Si(100)-(2×1), with one H on each dimer atom, carrying the product of RuO4 → RuO3* + O* (with further changes of bonds, opening one of the surface's Si-Si bonds, with one of its O inserted into a bond of the surface), reaction RuO(μ-O)2* + H2 → RuH(OH)(μ-O)2*, 1.18 nm² cell, gas at 10 Pa | transition-state theory on optB88-vdW//r²SCAN+rVV10 (remark: not checked against measurements; its electronic state is in doubt; other bonds change too; the precursor's own reaction is doubtful; the product can fall back, so it assumes a further step that takes 1 s; the reference surface relaxed to a lower form; the surface rearranged as it relaxed) | log10 of the site-normalised net rate (s⁻¹) at 150 °C, parallel reactions not considered -1.7 | log10 of the site-normalised net rate (s⁻¹) at 250 °C, parallel reactions not considered -1.4 | log10 of the site-normalised net rate (s⁻¹) at 350 °C, parallel reactions not considered -2.6 | log10 of the site-normalised net rate (s⁻¹) at 450 °C, parallel reactions not considered -3.7
(101) surface of α-cristobalite SiO2 at a coverage of 4.9 NH2 nm⁻², reaction N-H* + RuCp2 → N-Ru(C5H5)* + CpH (RuCp2 = bis(cyclopentadienyl)ruthenium), 1.63 nm² cell, gas at 10 Pa | transition-state theory on optB88-vdW//r²SCAN+rVV10 (remark: r2SCAN+rVV10 missed its lab check on sticking probabilities; a higher saddle may lie on the way; the slab has a lower form; the surface is metastable, as it has a lower form) | log10 of the site-normalised net rate (s⁻¹) at 150 °C, parallel reactions not considered -18.5 | log10 of the site-normalised net rate (s⁻¹) at 250 °C, parallel reactions not considered -14.4 | log10 of the site-normalised net rate (s⁻¹) at 350 °C, parallel reactions not considered -11.9 | log10 of the site-normalised net rate (s⁻¹) at 450 °C, parallel reactions not considered -10.2
bare TiN(100), reaction [C6H6N]* + InMe3 → Me* + [C6H6N]InMe2* (InMe3 = trimethylindium) at a full inhibitor layer of aniline (bound by aniline → C6H6N* + ½ H2; 4.5 per nm²), less one molecule per cell,, 1.78 nm² cell, gas at 10 Pa | transition-state theory on rev-vdW-DF2//r²SCAN+rVV10 (remark: not checked against measurements; the product can fall back, so it assumes a further step that takes 1 s; with estimated vibrations) | log10 of the site-normalised net rate (s⁻¹) at 150 °C, parallel reactions not considered -11.4 | log10 of the site-normalised net rate (s⁻¹) at 250 °C, parallel reactions not considered -11.9 | log10 of the site-normalised net rate (s⁻¹) at 350 °C, parallel reactions not considered -12.3
bare Cu(111), reaction [C6H5FN]* + HfCl4 → Cl* + [C6H5FN]HfCl3 at a full inhibitor layer of FC6H4NH2 (bound by FC6H4NH2 → C6H5NF* + ½ H2; 5.4 per nm²), 1.48 nm² cell, gas at 10 Pa | transition-state theory on rev-vdW-DF2//r²SCAN+rVV10 (remark: not checked against measurements; a surface atom is drawn up, over an unknown barrier; no saddle was found; the products lie above the transition state; with estimated vibrations) | log10 of the site-normalised net rate (s⁻¹) at 150 °C, parallel reactions not considered -15.5 | log10 of the site-normalised net rate (s⁻¹) at 250 °C, parallel reactions not considered -11.5 | log10 of the site-normalised net rate (s⁻¹) at 350 °C, parallel reactions not considered -8.7
bare Pt(111), reaction Ru(tmm)(CO)3 → C7H5O3Ru* + H* (by C-H scission; Ru(tmm)(CO)3 = tricarbonyl(trimethylenemethane)ruthenium) at a full inhibitor layer of pyridine (bound by pyridine → C5H4N* + ½ H2; 4.2 per nm²), 1.67 nm² cell, gas at 10 Pa | transition-state theory on r²SCAN+rVV10 (remark: not checked against measurements; assumes that the H is carried off; the inhibitors move aside, over an unknown barrier; with estimated vibrations) | log10 of the site-normalised net rate (s⁻¹) at 150 °C, parallel reactions not considered -16.0 | log10 of the site-normalised net rate (s⁻¹) at 250 °C, parallel reactions not considered -13.3 | log10 of the site-normalised net rate (s⁻¹) at 350 °C, parallel reactions not considered -11.4
OH-terminated disordered RuO2 layer on Ru(0001) at 3.8 OH/nm², modelling native ruthenium oxide, reaction C3H9OSi* + H* → C3H10OSi at a full inhibitor layer of (dimethylamino)trimethylsilane (bound by SiMe3(NMe2) + H* → SiC3H9* + C2H7N; 2.5 per nm²), 1.57 nm² cell | transition-state theory on optB88-vdW//r²SCAN+rVV10 (remark: r2SCAN+rVV10 missed its lab check on layers' densities and losses; its electronic state is in doubt; one patch of a glass that a learned potential made; the loss may only thin the layer) | log10 of the site-normalised net rate (s⁻¹) at 150 °C, parallel reactions not considered -1.9 | log10 of the site-normalised net rate (s⁻¹) at 250 °C, parallel reactions not considered 2.2 | log10 of the site-normalised net rate (s⁻¹) at 350 °C, parallel reactions not considered 4.9 | log10 of the site-normalised net rate (s⁻¹) at 450 °C, parallel reactions not considered 6.8
amorphous HfO2 with 6.7 OH per nm², reaction [C6H6N]* + GaMe3 → Me* + [C6H6N]GaMe2 (GaMe3 = trimethylgallium) at a full inhibitor layer of aniline (bound by aniline + OH* → C6H6N* + H2O; 4.2 per nm²), 1.19 nm² cell, gas at 10 Pa | transition-state theory on r²SCAN+rVV10 (remark: not checked against measurements; from a constrained structure, not a true saddle; one patch of a glass that a learned potential made; with estimated vibrations) | log10 of the site-normalised net rate (s⁻¹) at 150 °C, parallel reactions not considered -18.5 | log10 of the site-normalised net rate (s⁻¹) at 250 °C, parallel reactions not considered -15.7 | log10 of the site-normalised net rate (s⁻¹) at 350 °C, parallel reactions not considered -13.8
O-precovered Ru(0001) (θ = 0.25 ML, hcp hollows, 2×2 structure), reaction Hf(NMe2)4 → C8H23HfN4* + H* (by C-H scission, on the surface's metal atoms; Hf(NMe2)4 = tetrakis(dimethylamido)hafnium) at a full inhibitor layer of (dimethylamino)trimethylsilane (bound by SiMe3(NMe2) → SiC3H9* + C2H6N*; 1.1 per nm²), less one molecule per cell,, 1.76 nm² cell, gas at 10 Pa | transition-state theory on rev-vdW-DF2//r²SCAN+rVV10 (remark: not checked against measurements; assumes that the H is carried off; with estimated vibrations) | log10 of the site-normalised net rate (s⁻¹) at 150 °C, parallel reactions not considered 4.0 | log10 of the site-normalised net rate (s⁻¹) at 250 °C, parallel reactions not considered 4.1 | log10 of the site-normalised net rate (s⁻¹) at 350 °C, parallel reactions not considered 4.0
amorphous Si3N4 with 4.3×10¹⁴ cm⁻² NH2 and 4.3×10¹⁴ cm⁻² NH, reaction N-H* + Ru(EtCp)(dmpd) → N-Ru(dmpd)* + EtCpH (Ru(EtCp)(dmpd) = (2,4-dimethylpentadienyl)(ethylcyclopentadienyl)ruthenium) at a full inhibitor layer of butanal (bound by butanal → C4H8O*; 0.9 per nm²), 1.16 nm² cell, gas at 10 Pa | transition-state theory on r²SCAN+rVV10 (remark: not checked against measurements; crowded by its periodic images; its edge-sharing tetrahedra may be unusually reactive; one patch of a glass that a learned potential made; the slab has a lower form; with estimated vibrations) | log10 of the site-normalised net rate (s⁻¹) at 150 °C, parallel reactions not considered -19.0 | log10 of the site-normalised net rate (s⁻¹) at 250 °C, parallel reactions not considered -14.6 | log10 of the site-normalised net rate (s⁻¹) at 350 °C, parallel reactions not considered -11.7
bare tungsten(110), reaction HfCp2Me2 → Hf(C5H5)2Me* + Me* (HfCp2Me2 = bis(cyclopentadienyl)dimethylhafnium) at a full inhibitor layer of butanethiol (bound by BuSH → C4H9S* + ½ H2; 6.1 per nm²), 1.48 nm² cell, gas at 10 Pa | transition-state theory on r²SCAN+rVV10 (remark: not checked against measurements; a surface atom is drawn up, over an unknown barrier; from a constrained structure, not a true saddle; the final products' energy is unknown; with estimated vibrations) | log10 of the site-normalised net rate (s⁻¹) at 150 °C, parallel reactions not considered -96.2 | log10 of the site-normalised net rate (s⁻¹) at 250 °C, parallel reactions not considered -78.5 | log10 of the site-normalised net rate (s⁻¹) at 350 °C, parallel reactions not considered -66.5
bare tantalum(110), reaction MoF6 → MoF4* + F* + F* (in which further bonds part too), 1.23 nm² cell, gas at 10 Pa | transition-state theory on optB88-vdW//r²SCAN+rVV10 (remark: r2SCAN+rVV10 missed its lab check on sticking probabilities; a higher saddle may lie on the way; a lower path may exist; from a constrained structure, not a true saddle; its electronic state is in doubt; other bonds change too; the adsorbed molecule has a nearly broken bond; the path was followed in a higher electronic state; with estimated vibrations) | log10 of the site-normalised net rate (s⁻¹) at 150 °C, parallel reactions not considered 4.2 | log10 of the site-normalised net rate (s⁻¹) at 250 °C, parallel reactions not considered 4.2 | log10 of the site-normalised net rate (s⁻¹) at 350 °C, parallel reactions not considered 4.2 | log10 of the site-normalised net rate (s⁻¹) at 450 °C, parallel reactions not considered 4.1
amorphous Al2O3 with 7.2 OH per nm², reaction Ru(acac)3 → Ru(acac)2* + acac* (Ru(acac)3 = tris(acetylacetonato)ruthenium), 2.22 nm² cell, gas at 10 Pa | transition-state theory on HSE06-D3(BJ)//r²SCAN+rVV10 (remark: r2SCAN+rVV10 missed its lab check on sticking probabilities; a lower, reacted state exists; one patch of a glass that a learned potential made; the product can fall back, so it assumes a further step that takes 1 s; the slab has a lower form; with estimated vibrations) | log10 of the site-normalised net rate (s⁻¹) at 150 °C, parallel reactions not considered -15.1 | log10 of the site-normalised net rate (s⁻¹) at 250 °C, parallel reactions not considered -14.2 | log10 of the site-normalised net rate (s⁻¹) at 350 °C, parallel reactions not considered -14.8 | log10 of the site-normalised net rate (s⁻¹) at 450 °C, parallel reactions not considered -15.2
OH-covered wurtzite CoO(0001) (5.7 bridging OH/nm²) as a model for the native oxide on Co, reaction Si(nPr)(OMe)3 → Si(nPr)(OMe)2* + OMe* (Si(nPr)(OMe)3 = trimethoxy(propyl)silane), 1.40 nm² cell, gas at 10 Pa | transition-state theory on rev-vdW-DF2//r²SCAN+rVV10 (remark: this method missed its lab check on sticking probabilities; a higher saddle may lie on the way; a lower path may exist; includes a rearrangement of the surface; the product can fall back, so it assumes a further step that takes 1 s; this method nearly closes the oxide's gap; with estimated vibrations) | log10 of the site-normalised net rate (s⁻¹) at 150 °C, parallel reactions not considered 0.0 | log10 of the site-normalised net rate (s⁻¹) at 250 °C, parallel reactions not considered -1.5 | log10 of the site-normalised net rate (s⁻¹) at 350 °C, parallel reactions not considered -4.1 | log10 of the site-normalised net rate (s⁻¹) at 450 °C, parallel reactions not considered -6.1
Si0.5Ge0.5(100), with OH on each dimer's Si and H on its Ge, on alternate sides of the row, reaction Mo(CO)6 → Mo(CO)5* + CO, 1.22 nm² cell, gas at 10 Pa | transition-state theory on ωB97M-V//r²SCAN+rVV10 (remark: r2SCAN+rVV10 missed its lab check on sticking probabilities; one random arrangement of the alloy) | log10 of the site-normalised net rate (s⁻¹) at 150 °C, parallel reactions not considered -9.2 | log10 of the site-normalised net rate (s⁻¹) at 250 °C, parallel reactions not considered -7.5 | log10 of the site-normalised net rate (s⁻¹) at 350 °C, parallel reactions not considered -6.3 | log10 of the site-normalised net rate (s⁻¹) at 450 °C, parallel reactions not considered -5.5
amorphous MoO3, OH coverage 4.1 nm⁻² (native MoOx model), reaction MoCl5 → MoCl4* + Cl* at a full inhibitor layer of bis(dimethylamino)dimethylsilane (bound by SiMe2(NMe2)2 + H* → SiC4H12N* + C2H7N; 2.0 per nm²), 1.46 nm² cell, gas at 10 Pa | transition-state theory on optB88-vdW//r²SCAN+rVV10 (remark: not checked against measurements; a product has no bond to the surface, and might desorb; a structure isn't fully relaxed; a surface atom is drawn up, over an unknown barrier; an unconfirmed saddle; one patch of a glass that a learned potential made; the product can fall back, so it assumes a further step that takes 1 s; with estimated vibrations) | log10 of the site-normalised net rate (s⁻¹) at 250 °C, parallel reactions not considered 0.3 | log10 of the site-normalised net rate (s⁻¹) at 400 °C, parallel reactions not considered -3.0 | log10 of the site-normalised net rate (s⁻¹) at 550 °C, parallel reactions not considered -5.1
bare NiSi(010), in the setting Pnma, whose b is the shortest axis, reaction Ru(dmbd)(CO)3 → Ru(dmbd)(CO)2* + CO* (Ru(dmbd)(CO)3 = tricarbonyl(2,3-dimethylbutadiene)ruthenium), 1.13 nm² cell, gas at 10 Pa | transition-state theory on rev-vdW-DF2//r²SCAN+rVV10 (remark: this method missed its lab check on sticking probabilities; a lower, reacted state exists; includes a rearrangement of the surface; the product can fall back, so it assumes a further step that takes 1 s; the slab has a lower form) | log10 of the site-normalised net rate (s⁻¹) at 150 °C, parallel reactions not considered 4.1 | log10 of the site-normalised net rate (s⁻¹) at 250 °C, parallel reactions not considered 3.6 | log10 of the site-normalised net rate (s⁻¹) at 350 °C, parallel reactions not considered 0.8 | log10 of the site-normalised net rate (s⁻¹) at 450 °C, parallel reactions not considered -1.3